Calculated properties

Formula; Space group; Method; Remark; Result
(NO)(SO2)(BF4); No. 1; BSE on r²SCAN; -; "nitrogen K-edge XANES linear dichroic signal 25.98 Mb; Bethe-Salpeter exciton binding energy Eb of the first N 1s absorption peak 8.0 eV"
Cu2Be13Te14; No. 156; r²SCAN+rVV10; -; net magnetic moment μ 0.00 Bohr magnetons per atom
La6IrO12; R-3; r2SCAN; without scattering by spins; "BTE-calculated LTC along the a axis at room temperature using r2SCAN 3.71 W/(m·K); phonon thermal conductivity along b at room temperature from r²SCAN Boltzmann transport calculations 3.71 W/(m·K); lattice contribution to the c-axis thermal conductivity at room temperature from Boltzmann transport theory at the r2SCAN level 4.68 W/(m·K); isotopically pure average lattice thermal conductivity at room temperature (r2SCAN, BTE) 4.03 W/(m·K); max. principal κL (300 K, BTE, r2SCAN) 4.68 W/(m·K)"
Ta6Si2O11; No. 164; r2SCAN; -; "shear modulus μ 127 GPa; Young modulus 323 GPa"